Relaxed structures from a DFT study of interstitial H in amorphous In2O3 (in cells of 150 atoms)

They can include metastable forms and reference structures, such as a clean host or a free molecule. Learned potentials proposed many of the starting structures, and made any amorphous part.

A periodic cell (HIn60O90, charge +1), relaxed in r2SCAN:
151
Lattice="12.5541 0 0 0 12.5541 0 0 0 12.5541" pbc="T T T"
In 1.508 0.206 0.025
O 1.296 10.597 0.04
O 7.876 10.345 0.306
O 2.474 8.046 0.536
In 9.947 8.967 0.641
In 3.35 10.12 0.832
O 11.773 7.536 1.14
O 3.198 12.297 1.123
O 11.304 2.177 1.247
O 8.451 3.791 1.206
In 0.594 9.069 1.228
O 5.328 2.469 1.286
O 2.137 3.642 1.302
O 5.949 7.431 1.356
In 2.082 6.047 1.461
In 8.184 6.14 1.492
In 11.275 12.537 1.598
In 5.167 0.247 1.718
O 11.998 4.825 1.718
In 6.78 9.303 1.685
O 9.148 0.08 1.815
O 4.071 5.449 1.779
O 11.353 10.225 1.825
O 0.796 0.69 2.103
O 8.643 8.218 2.15
O 5.053 10.557 2.111
In 0.53 2.896 2.361
In 10.21 3.641 2.4
In 6.938 3.038 2.586
In 3.761 3.247 2.612
O 1.932 10.04 2.594
H 8.945 1.612 2.855
O 6.937 5.158 2.988
O 9.671 5.641 3.085
In 11.697 6.495 3.061
In 5.285 6.609 3.135
O 6.665 0.711 3.163
O 1.401 6.886 3.194
O 3.859 1.086 3.339
In 2.27 12.254 3.26
O 8.813 2.38 3.457
O 7.286 10.195 3.57
In 8.371 12.026 3.718
O 10.965 12.249 3.659
O 11.718 2.866 3.955
O 5.308 3.241 4.035
O 2.095 3.7 4.029
In 11.374 10.188 3.962
O 10.892 8.107 4.218
O 4.374 8.476 4.288
In 8.648 8.638 4.318
In 5.265 10.346 4.334
O 6.933 7.399 4.415
In 2.257 9.068 4.433
In 8.089 5.652 4.803
O 4.316 5.865 4.82
O 3.199 11.063 4.809
In 5.402 1.183 4.885
In 11.85 0.942 4.962
In 2.092 5.695 4.971
O 12.286 5.711 5.013
O 9.529 10.414 5.021
O 1.388 0.742 5.066
O 0.462 10.005 5.137
O 8.484 0.423 5.558
O 9.229 4.172 5.559
O 5.807 11.823 5.639
In 11.31 3.984 5.807
In 2.06 2.647 5.948
O 2.032 7.58 5.861
In 5.055 4.155 5.963
In 5.336 7.382 6.03
O 9.109 7.384 6.141
In 11.218 7.111 6.175
In 8.503 2.363 6.262
O 6.379 2.461 6.337
O 3.808 1.591 6.405
O 10.705 1.995 6.415
O 6.655 5.483 6.447
O 6.337 9.108 6.65
O 11.583 12.026 6.608
In 2.672 12.153 6.604
O 3.016 4.497 6.66
In 9.502 11.71 6.769
O 0.453 3.447 6.941
In 0.017 10.286 7.194
O 11.14 5.317 7.573
O 12.271 8.184 7.584
O 2.04 10.305 7.596
In 6.183 11.133 7.589
In 8.034 8.305 7.703
O 4.244 7.108 7.824
In 2.28 8.138 7.812
O 1.261 0.893 7.86
O 8.384 10.402 7.928
In 11.703 1.179 8.077
O 4.144 12.079 8.1
In 5.105 1.653 8.179
O 6.806 0.491 8.283
O 8.654 3.08 8.298
O 5.193 3.916 8.335
In 7.131 4.723 8.426
In 0.478 4.773 8.597
O 9.919 0.15 8.714
In 3.583 5.193 8.766
O 6.909 6.933 8.872
O 1.763 6.405 8.952
O 11.593 10.343 9.091
In 10.274 4.338 9.303
O 5.573 10.101 9.288
O 11.689 2.719 9.519
In 11.466 7.959 9.534
O 9.381 8.299 9.454
In 8.253 1.23 9.565
O 2.113 3.75 9.553
In 5.147 8.031 9.598
In 2.047 1.508 9.656
O 3.034 8.842 9.685
In 9.552 10.613 9.748
In 3.443 10.919 9.723
O 8.509 5.135 9.971
O 4.093 1.504 10.065
O 11.677 5.915 10.102
O 1.752 12.049 10.433
O 6.942 2.703 10.535
O 7.993 11.747 10.559
O 4.073 6.482 10.698
In 8.079 7.061 10.789
In 2.099 7.45 11.003
O 0.287 8.513 10.972
In 12.519 10.696 10.968
O 6.511 8.368 11.236
In 6.377 10.512 11.242
O 9.252 1.579 11.477
O 1.162 2.066 11.574
In 11.36 2.097 11.638
O 10.489 4.065 11.618
O 10.509 10.093 11.56
O 4.337 10.517 11.631
In 5.304 2.158 11.664
In 8.341 3.736 11.707
In 2.257 3.856 11.715
O 4.299 4.005 11.727
O 11.906 0.023 12.082
O 1.267 5.702 12.084
O 7.133 5.557 12.212
In 11.53 5.828 12.28
O 6.182 0.259 12.405
In 5.11 5.868 12.448
O 9.537 6.952 12.369
In 8.281 12.5 12.531

A periodic cell (HIn60O90, charge +1), relaxed in HSE06:
151
Lattice="12.5541 0 0 0 12.5541 0 0 0 12.5541" pbc="T T T"
In 1.502 0.195 0.03
O 1.286 10.583 0.064
O 7.793 10.382 0.312
O 2.472 8.057 0.529
In 10.011 8.914 0.655
In 3.351 10.132 0.846
O 11.803 7.532 1.133
O 3.187 12.297 1.137
O 11.291 2.166 1.242
O 8.453 3.822 1.194
O 5.323 2.494 1.302
O 2.125 3.652 1.311
In 0.62 9.066 1.282
In 2.108 6.059 1.443
O 5.9 7.471 1.365
In 8.21 6.13 1.487
In 11.272 12.536 1.605
In 5.149 0.267 1.716
O 11.952 4.812 1.698
In 6.771 9.312 1.695
O 9.143 0.045 1.823
O 4.083 5.459 1.768
O 11.366 10.204 1.838
O 0.804 0.706 2.095
O 8.638 8.221 2.117
O 5.041 10.576 2.124
In 0.509 2.899 2.336
In 10.197 3.63 2.404
In 6.926 3.064 2.575
In 3.755 3.262 2.612
O 1.952 10.029 2.625
H 8.917 1.583 2.76
O 6.954 5.17 2.983
O 9.671 5.638 3.082
In 11.698 6.479 3.054
In 5.312 6.602 3.128
O 6.626 0.683 3.179
O 1.38 6.822 3.171
O 3.848 1.113 3.34
In 2.264 12.293 3.269
O 8.784 2.342 3.368
O 7.271 10.187 3.572
In 8.332 12.029 3.72
O 11.03 12.246 3.653
O 11.721 2.869 3.944
O 5.309 3.252 4.032
O 2.118 3.729 4.034
In 11.365 10.189 3.965
O 10.873 8.105 4.193
In 8.65 8.639 4.296
In 5.248 10.389 4.315
O 6.949 7.395 4.413
O 4.371 8.531 4.361
In 2.265 9.138 4.503
In 8.107 5.651 4.804
O 4.343 5.9 4.809
O 3.178 11.123 4.821
In 5.384 1.188 4.888
In 11.848 0.949 4.973
In 2.12 5.716 4.951
O 12.253 5.72 5.011
O 9.51 10.427 4.984
O 1.378 0.773 5.088
O 0.428 9.983 5.152
O 8.521 0.441 5.545
O 9.236 4.134 5.509
O 5.802 11.824 5.652
In 11.323 3.982 5.81
In 2.081 2.675 5.923
In 5.085 4.174 5.948
O 2.019 7.583 5.857
In 5.36 7.407 6.021
O 9.11 7.387 6.132
In 11.203 7.115 6.154
In 8.503 2.363 6.282
O 6.371 2.452 6.328
O 3.792 1.581 6.423
O 10.735 2.003 6.428
O 6.682 5.473 6.438
O 3.066 4.506 6.636
O 11.56 12.007 6.611
In 2.646 12.169 6.638
O 6.361 9.094 6.702
In 9.488 11.698 6.757
O 0.497 3.496 6.917
In -0.001 10.277 7.21
O 2.022 10.275 7.548
O 11.136 5.288 7.583
O 12.185 8.198 7.579
In 6.166 11.129 7.6
In 8.059 8.301 7.71
O 4.265 7.106 7.812
In 2.322 8.139 7.801
O 1.224 0.863 7.909
O 8.411 10.391 7.934
In 11.676 1.138 8.092
O 4.119 12.058 8.121
In 5.096 1.662 8.174
O 6.776 0.485 8.305
O 8.636 3.077 8.296
O 5.209 3.929 8.341
In 7.139 4.731 8.426
In 0.486 4.794 8.58
O 9.88 0.15 8.698
In 3.582 5.185 8.74
O 1.779 6.414 8.92
O 6.936 6.919 8.864
O 11.6 10.39 9.115
In 10.285 4.31 9.306
O 5.573 10.093 9.295
O 11.654 2.666 9.529
In 11.462 7.934 9.534
O 9.393 8.287 9.461
In 8.234 1.214 9.578
O 2.101 3.766 9.554
In 5.169 8.014 9.579
In 2.045 1.498 9.671
O 3.057 8.842 9.673
In 9.562 10.615 9.756
In 3.463 10.911 9.761
O 4.089 1.55 10.049
O 8.524 5.121 9.969
O 11.69 5.897 10.104
O 1.78 12.037 10.466
O 6.957 2.704 10.559
O 7.996 11.73 10.572
O 4.08 6.489 10.695
In 8.1 7.045 10.785
O 0.311 8.512 10.91
In 2.114 7.458 10.995
In 12.517 10.669 10.993
O 6.534 8.344 11.2
In 6.389 10.47 11.232
O 9.237 1.553 11.487
O 1.179 2.058 11.578
In 11.336 2.069 11.638
O 10.492 4.042 11.602
O 10.504 10.052 11.569
In 5.303 2.183 11.659
In 8.35 3.741 11.705
In 2.254 3.855 11.714
O 4.359 10.515 11.654
O 4.288 4.011 11.75
O 11.909 0.011 12.099
O 1.284 5.704 12.082
O 7.134 5.579 12.221
In 11.538 5.797 12.277
O 6.169 0.326 12.424
In 5.116 5.877 12.44
O 9.562 6.923 12.367
In 8.244 12.5 12.546

A periodic cell (HIn60O90, charge +1), relaxed in r2SCAN:
151
Lattice="12.5541 0 0 0 12.5541 0 0 0 12.5541" pbc="T T T"
In 8.25 12.302 0.015
In 1.565 0.293 0.06
O 1.288 10.67 0.067
O 7.835 10.207 0.289
O 2.433 8.09 0.563
In 9.893 9.107 0.651
In 3.318 10.148 0.827
O 8.428 2.904 1.101
O 3.229 12.307 1.128
O 11.384 2.244 1.244
O 2.3 3.112 1.168
O 11.793 7.537 1.248
In 0.554 9.117 1.184
O 5.341 2.431 1.274
In 8.18 6.38 1.397
O 6.009 7.398 1.372
In 1.987 6.164 1.559
In 11.328 12.522 1.589
In 5.179 0.242 1.719
O 4.005 5.449 1.836
In 6.743 9.308 1.771
O 11.346 10.241 1.829
O 9.213 12.456 1.77
O 0.178 5.026 1.949
O 10.038 5.386 1.892
O 0.789 0.672 2.121
O 5.051 10.584 2.112
O 8.668 8.28 2.254
In 0.612 2.94 2.351
In 10.039 3.346 2.446
In 6.958 2.904 2.625
In 3.806 3.232 2.575
O 1.893 10.115 2.583
O 7.05 5.129 2.726
O 6.725 0.736 3.16
In 11.627 6.368 3.17
In 5.372 6.543 3.183
In 2.256 12.228 3.265
O 3.874 1.04 3.365
O 1.664 7.128 3.377
O 7.269 10.187 3.628
In 8.441 12.029 3.682
O 10.976 12.25 3.656
O 11.685 2.872 3.885
O 5.33 3.254 4.049
O 2.17 3.742 3.957
In 11.366 10.156 3.964
O 8.57 3.203 4.079
O 4.467 8.438 4.071
O 10.914 8.067 4.201
In 2.232 9.036 4.347
In 5.246 10.357 4.338
In 8.608 8.599 4.443
O 7.013 7.176 4.529
In 8.138 5.375 4.593
O 10.179 5.48 4.785
O 3.187 11.011 4.841
In 5.352 1.129 4.873
O 1.353 0.713 5.038
In 11.811 0.977 4.954
In 2.214 5.785 4.995
O 4.485 5.787 4.985
O 9.525 10.436 4.994
O 0.106 5.774 5.221
O 0.444 9.947 5.171
O 8.479 0.472 5.494
O 5.794 11.815 5.647
In 11.402 4.036 5.709
In 2.105 2.646 5.764
In 5.258 4.117 6.023
In 4.903 7.602 6.038
O 2.615 7.732 5.951
In 8.366 2.441 6.184
In 11.181 7.06 6.167
O 10.54 2.156 6.299
O 9.196 7.687 6.313
O 3.717 1.558 6.422
O 6.253 2.251 6.394
O 7.313 4.71 6.359
O 6.198 9.119 6.602
In 2.588 12.127 6.628
O 11.513 12.099 6.588
In 9.432 11.743 6.739
O 0.372 3.051 6.824
O 2.693 4.574 6.758
In 12.517 10.334 7.195
O 11.354 5.225 7.627
O 12.341 8.164 7.585
In 6.118 11.142 7.595
In 7.919 8.375 7.721
O 1.97 10.313 7.691
O 1.162 0.713 7.946
O 4.279 7.005 7.949
In 2.129 8.134 7.904
O 8.282 10.472 7.905
In 11.649 1.306 7.983
In 0.859 4.666 8.106
O 4.092 12.058 8.108
In 5.046 1.593 8.163
O 5.245 3.988 8.236
O 8.641 2.995 8.253
O 6.733 0.444 8.388
In 7.271 4.645 8.485
O 9.897 0.182 8.708
O 6.941 6.843 8.815
In 3.677 5.198 8.958
O 1.734 6.362 9.006
O 11.565 10.348 9.087
O 5.54 10.049 9.264
O 9.347 8.417 9.447
In 8.245 1.237 9.526
O 2.191 3.704 9.505
In 10.555 4.502 9.476
In 2.066 1.468 9.618
O 11.637 2.683 9.553
In 5.119 7.991 9.626
In 11.464 8.048 9.562
O 3.01 8.787 9.719
In 9.533 10.652 9.721
In 3.389 10.863 9.717
O 8.644 5.138 9.992
O 4.123 1.537 10.069
O 11.502 6.153 10.392
O 1.802 12.056 10.482
O 7.087 2.677 10.626
O 7.966 11.745 10.566
In 8.125 7.112 10.697
O 4.071 6.481 10.782
O 0.305 8.632 10.993
In 12.531 10.789 10.968
In 2.035 7.42 11.051
O 6.502 8.321 11.19
In 6.342 10.467 11.203
O 1.175 2.081 11.483
In 11.52 2.124 11.631
O 10.484 10.275 11.588
O 4.321 10.464 11.619
O 9.403 1.403 11.678
In 5.366 2.127 11.673
In 2.315 3.844 11.727
O 4.388 4.006 11.652
O 10.501 4.042 11.726
In 8.347 3.884 11.775
O 11.98 0.078 12.099
O 1.371 5.671 12.111
O 7.164 5.542 12.242
O 9.445 7.195 12.334
O 6.187 0.194 12.406
H 9.158 1.897 12.515
In 5.105 5.837 12.514
In 11.371 5.881 12.517

A periodic cell (HIn60O90, charge +1), relaxed in HSE06:
151
Lattice="12.5541 0 0 0 12.5541 0 0 0 12.5541" pbc="T T T"
H 9.169 1.896 0.013
In 11.322 5.902 0.007
In 8.219 12.325 0.031
In 1.549 0.287 0.063
O 1.274 10.668 0.074
O 7.814 10.226 0.293
O 2.421 8.117 0.563
In 9.892 9.112 0.651
In 3.311 10.163 0.819
O 8.424 2.922 1.122
O 3.216 12.308 1.12
O 2.282 3.153 1.178
O 11.8 7.556 1.245
In 0.558 9.134 1.213
O 11.377 2.252 1.26
O 5.325 2.438 1.278
In 8.159 6.392 1.401
O 6.03 7.403 1.381
In 2 6.181 1.553
In 11.323 12.529 1.599
In 5.155 0.256 1.715
O 4.021 5.471 1.827
In 6.743 9.317 1.774
O 11.342 10.241 1.832
O 9.207 12.42 1.781
O 0.172 5.059 1.938
O 10.022 5.399 1.925
O 0.793 0.686 2.111
O 5.041 10.587 2.104
O 8.669 8.299 2.238
In 0.598 2.962 2.348
In 10.03 3.354 2.454
In 6.939 2.91 2.626
In 3.796 3.242 2.566
O 1.893 10.118 2.596
O 7.048 5.129 2.727
O 6.699 0.739 3.159
In 11.618 6.368 3.175
In 5.386 6.554 3.189
In 2.234 12.236 3.269
O 3.858 1.032 3.361
O 1.711 7.124 3.381
O 7.242 10.183 3.629
In 8.4 12.018 3.674
O 11.025 12.254 3.653
O 11.681 2.886 3.887
O 2.168 3.742 3.949
O 5.306 3.252 4.042
In 11.356 10.162 3.958
O 8.558 3.199 4.072
O 4.474 8.447 4.097
O 10.913 8.061 4.189
In 5.21 10.374 4.305
In 8.615 8.603 4.428
In 2.217 9.042 4.364
O 7.057 7.173 4.494
In 8.147 5.369 4.581
O 10.177 5.472 4.821
O 3.156 11.017 4.844
In 5.323 1.119 4.867
O 1.337 0.712 5.048
In 11.802 0.988 4.965
In 2.219 5.791 4.989
O 4.505 5.804 4.989
O 9.512 10.447 4.955
O 0.105 5.787 5.216
O 0.411 9.911 5.173
O 8.49 0.461 5.477
O 5.764 11.799 5.639
In 2.105 2.641 5.741
In 11.414 4.04 5.724
In 5.269 4.125 6.011
O 2.614 7.738 5.968
In 4.883 7.614 6.051
In 8.346 2.42 6.157
In 11.186 7.068 6.159
O 10.545 2.163 6.302
O 7.31 4.706 6.331
O 9.223 7.73 6.306
O 3.687 1.533 6.427
O 6.223 2.24 6.368
O 6.204 9.083 6.65
In 2.562 12.123 6.646
O 11.496 12.092 6.588
O 2.696 4.568 6.719
In 9.427 11.733 6.726
O 0.387 3.055 6.809
In 12.495 10.329 7.193
O 12.32 8.165 7.592
In 6.104 11.116 7.583
O 11.401 5.215 7.662
In 7.944 8.37 7.721
O 1.935 10.305 7.674
In 2.116 8.145 7.915
O 8.296 10.468 7.901
O 1.128 0.717 7.982
In 11.623 1.306 7.996
O 4.31 6.985 7.954
In 5.032 1.573 8.139
In 0.912 4.671 8.065
O 4.069 12.029 8.11
O 8.545 2.938 8.203
O 5.255 4.002 8.218
O 6.696 0.412 8.38
In 7.293 4.641 8.45
O 9.871 0.184 8.693
O 6.991 6.819 8.803
In 3.702 5.2 8.975
O 1.765 6.361 8.989
O 11.557 10.375 9.085
O 5.551 10.049 9.271
O 9.359 8.411 9.446
In 8.211 1.217 9.493
O 2.2 3.711 9.498
In 10.629 4.547 9.535
In 2.07 1.458 9.628
O 11.572 2.664 9.579
In 5.15 7.982 9.605
In 11.468 8.072 9.57
O 3.05 8.785 9.699
In 9.536 10.656 9.722
In 3.414 10.856 9.743
O 4.128 1.556 10.043
O 8.673 5.093 9.973
O 11.495 6.204 10.458
O 1.825 12.047 10.498
O 7.978 11.742 10.583
O 7.113 2.634 10.659
In 8.153 7.082 10.68
O 4.112 6.482 10.781
O 0.378 8.659 10.897
In 2.072 7.432 11.05
In 12.543 10.783 10.962
O 6.544 8.306 11.146
In 6.367 10.434 11.194
O 1.177 2.079 11.483
In 11.507 2.114 11.648
O 10.509 10.21 11.563
O 4.352 10.459 11.632
O 9.406 1.402 11.737
In 5.368 2.125 11.663
In 2.317 3.84 11.724
O 4.386 3.99 11.655
In 8.359 3.865 11.774
O 10.511 4.054 11.759
O 11.974 0.072 12.111
O 1.459 5.685 12.11
O 7.174 5.522 12.242
O 6.177 0.225 12.425
O 9.424 7.192 12.35
In 5.117 5.808 12.511

A periodic cell (HIn60O90, charge -1), relaxed in r2SCAN:
151
Lattice="12.5541 0 0 0 12.5541 0 0 0 12.5541" pbc="T T T"
In 1.491 0.279 0.077
O 1.198 10.63 0.152
O 7.862 10.358 0.359
O 2.389 8.103 0.586
In 9.866 9.088 0.641
In 3.298 10.186 0.818
O 11.628 7.593 1.071
O 3.225 12.367 1.053
O 11.367 2.263 1.236
O 8.328 2.907 1.185
O 2.236 3.135 1.167
O 5.293 2.46 1.257
In 8.088 6.338 1.406
O 5.943 7.413 1.397
In 0.54 9.1 1.406
In 2.039 6.151 1.568
In 11.312 12.52 1.607
In 5.176 0.274 1.68
O 4.06 5.322 1.746
In 6.749 9.322 1.75
O 9.21 0.026 1.763
O 9.979 5.363 1.893
O 11.277 10.272 1.85
O 0.219 5.148 2.05
O 0.765 0.671 2.139
O 5.066 10.636 2.092
O 8.616 8.253 2.243
In 0.561 3.006 2.345
In 9.97 3.312 2.435
In 3.764 3.212 2.57
O 2.069 10.202 2.612
In 6.884 2.974 2.665
O 6.959 5.178 2.806
In 11.47 6.455 3.071
H 0.474 8.206 3.081
O 6.699 0.76 3.16
In 5.165 6.605 3.188
In 2.257 12.249 3.292
O 3.882 1.024 3.358
O 2.587 6.958 3.38
O 7.277 10.23 3.611
In 8.442 12.066 3.659
O 10.941 12.251 3.671
O 11.648 2.882 3.859
O 2.156 3.7 3.969
In 11.345 10.138 3.977
O 5.27 3.234 4.09
O 8.527 3.245 4.107
O 10.75 8.088 4.194
O 4.548 8.54 4.179
In 2.278 8.998 4.324
In 5.247 10.46 4.303
In 8.55 8.621 4.465
In 8.092 5.43 4.644
O 6.961 7.216 4.583
O 10.156 5.496 4.78
In 11.81 0.99 4.936
In 5.358 1.134 4.889
O 3.202 11.039 4.896
O 1.348 0.719 5.044
O 9.509 10.443 5.015
In 2.263 5.763 5.054
O 4.56 5.787 5.087
O 0.126 5.875 5.096
O 0.458 9.957 5.149
O 8.501 0.504 5.478
In 11.445 4.08 5.649
O 5.845 11.832 5.677
In 2.123 2.629 5.782
O 2.605 7.752 5.989
In 5.317 4.118 6.057
In 11.164 7.067 6.125
In 4.955 7.624 6.082
In 8.394 2.478 6.175
O 10.56 2.193 6.267
O 9.175 7.665 6.339
O 3.727 1.53 6.435
O 6.276 2.242 6.421
O 7.356 4.696 6.437
O 11.533 12.112 6.555
O 6.232 9.112 6.727
In 9.438 11.753 6.725
In 2.59 12.108 6.657
O 0.373 3.066 6.787
O 2.663 4.564 6.791
In 12.515 10.335 7.171
O 12.325 8.168 7.534
O 11.375 5.23 7.573
In 6.154 11.13 7.628
O 1.948 10.317 7.729
In 7.936 8.347 7.776
O 1.168 0.726 7.943
In 2.142 8.151 7.945
O 8.313 10.472 7.916
In 11.645 1.32 7.952
O 4.287 7.018 7.986
In 0.843 4.653 8.133
O 4.114 12.023 8.115
In 5.042 1.569 8.182
O 8.721 3.006 8.246
O 5.195 3.96 8.243
O 6.739 0.441 8.42
O 9.915 0.178 8.638
In 7.227 4.525 8.606
O 6.922 6.791 8.867
In 3.672 5.206 9.002
O 1.749 6.357 9.022
O 11.549 10.365 9.05
O 5.595 10.085 9.338
In 10.514 4.472 9.407
In 8.284 1.256 9.501
O 11.682 2.713 9.512
O 2.162 3.689 9.511
In 11.437 8.064 9.498
O 9.319 8.395 9.461
In 2.018 1.45 9.648
In 5.152 8.016 9.663
O 3.071 8.807 9.744
In 9.541 10.661 9.723
In 3.439 10.884 9.767
O 8.642 5.07 10.039
O 4.075 1.474 10.061
O 11.448 6.16 10.296
O 6.949 2.794 10.462
O 1.787 12.016 10.52
O 8.023 11.77 10.605
In 8.096 7.038 10.703
O 4.094 6.5 10.808
O 0.392 8.632 10.78
In 12.538 10.722 10.979
In 2.061 7.435 11.079
O 6.545 8.337 11.234
In 6.422 10.501 11.27
O 9.292 1.604 11.374
O 1.101 2.058 11.488
O 10.528 10.126 11.526
In 11.396 2.097 11.608
In 5.322 2.165 11.625
O 4.291 3.992 11.553
In 2.222 3.836 11.722
O 10.542 4.071 11.723
O 4.373 10.481 11.659
In 8.398 3.657 11.788
O 11.894 0.052 12.091
O 1.358 5.686 12.12
O 7.157 5.4 12.264
O 9.341 7.164 12.341
O 6.197 0.294 12.364
In 11.268 5.935 12.41
In 8.29 0.065 12.531
In 5.121 5.746 12.495

A periodic cell (HIn60O90, charge -1), relaxed in HSE06:
151
Lattice="12.5541 0 0 0 12.5541 0 0 0 12.5541" pbc="T T T"
In 1.484 0.275 0.077
O 1.192 10.634 0.15
O 7.848 10.352 0.35
O 2.381 8.133 0.585
In 9.877 9.093 0.634
In 3.301 10.212 0.819
O 3.234 12.38 1.02
O 11.638 7.604 1.075
O 11.363 2.27 1.246
O 8.334 2.928 1.196
O 2.229 3.192 1.183
O 5.282 2.472 1.273
In 8.084 6.359 1.401
O 6.001 7.425 1.406
In 0.545 9.125 1.414
In 2.048 6.175 1.568
In 11.311 12.53 1.615
In 5.164 0.286 1.684
O 9.204 0.001 1.759
O 4.077 5.39 1.781
In 6.765 9.341 1.764
O 11.264 10.288 1.833
O 9.976 5.377 1.914
O 0.214 5.168 2.045
O 0.777 0.681 2.125
O 5.072 10.645 2.096
O 8.639 8.277 2.228
In 0.556 3.023 2.346
In 9.969 3.321 2.439
In 3.764 3.238 2.567
O 2.098 10.231 2.616
In 6.881 2.963 2.666
O 6.99 5.164 2.799
In 11.479 6.449 3.086
H 0.395 8.362 3.099
O 6.684 0.761 3.165
In 5.283 6.605 3.207
In 2.245 12.258 3.305
O 3.87 1.015 3.358
O 2.4 7.004 3.406
O 7.263 10.224 3.625
In 8.422 12.053 3.645
O 10.982 12.249 3.665
O 11.649 2.888 3.862
O 2.157 3.697 3.962
In 11.355 10.125 3.95
O 5.257 3.237 4.083
O 8.527 3.23 4.104
O 10.764 8.067 4.198
O 4.545 8.516 4.17
In 2.246 9.013 4.335
In 5.218 10.446 4.29
In 8.581 8.618 4.447
O 7.032 7.205 4.535
In 8.116 5.407 4.638
O 10.164 5.479 4.813
In 11.801 0.99 4.946
In 5.333 1.12 4.884
O 3.18 11.033 4.914
In 2.257 5.771 5.043
O 9.52 10.444 4.973
O 1.333 0.715 5.05
O 4.568 5.811 5.065
O 0.122 5.862 5.144
O 0.431 9.944 5.161
O 8.508 0.481 5.459
In 11.448 4.069 5.672
O 5.809 11.811 5.671
In 2.123 2.619 5.757
In 5.304 4.129 6.046
O 2.612 7.773 6.015
In 11.166 7.06 6.139
In 4.884 7.637 6.098
In 8.37 2.441 6.154
O 10.565 2.188 6.273
O 9.197 7.696 6.336
O 3.698 1.505 6.444
O 6.242 2.236 6.394
O 7.332 4.698 6.404
O 11.516 12.108 6.561
O 2.689 4.551 6.739
O 6.207 9.075 6.75
In 9.435 11.734 6.707
In 2.575 12.099 6.679
O 0.392 3.068 6.779
In 12.492 10.334 7.173
O 11.411 5.214 7.621
O 12.297 8.171 7.552
In 6.139 11.115 7.621
O 1.913 10.312 7.725
In 7.938 8.339 7.76
O 8.31 10.463 7.894
O 1.135 0.723 7.976
In 11.617 1.312 7.968
O 4.316 6.979 7.996
In 2.104 8.164 7.965
In 0.901 4.66 8.081
O 4.094 12.001 8.13
In 5.038 1.56 8.165
O 8.623 2.942 8.195
O 5.209 3.97 8.232
O 6.713 0.421 8.421
O 9.883 0.171 8.622
In 7.251 4.526 8.56
O 6.966 6.769 8.848
In 3.697 5.202 9.027
O 1.773 6.35 9
O 11.537 10.39 9.05
O 5.604 10.074 9.334
O 9.319 8.393 9.447
In 8.262 1.245 9.495
O 11.618 2.686 9.539
O 2.168 3.698 9.505
In 10.594 4.521 9.482
In 11.43 8.097 9.525
In 5.174 7.998 9.637
In 2.023 1.442 9.655
O 3.108 8.796 9.723
In 9.535 10.66 9.71
In 3.458 10.868 9.788
O 4.077 1.506 10.038
O 8.668 5.031 10.012
O 11.438 6.219 10.375
O 6.955 2.769 10.493
O 1.807 12.009 10.528
O 8.023 11.746 10.613
In 8.117 7.011 10.68
O 0.468 8.668 10.682
O 4.126 6.493 10.812
In 12.549 10.724 10.969
In 2.094 7.449 11.084
O 6.57 8.311 11.187
In 6.439 10.451 11.256
O 9.281 1.586 11.378
O 1.111 2.057 11.489
O 10.552 10.066 11.49
In 11.377 2.084 11.621
In 5.32 2.159 11.624
O 4.292 3.979 11.588
In 2.227 3.833 11.722
O 10.541 4.075 11.748
O 4.397 10.465 11.667
In 8.393 3.642 11.787
O 11.891 0.053 12.1
O 1.453 5.702 12.123
O 7.163 5.395 12.264
O 9.323 7.167 12.343
O 6.199 0.326 12.391
In 8.272 0.059 12.531
In 5.128 5.726 12.503
In 11.205 5.947 12.465
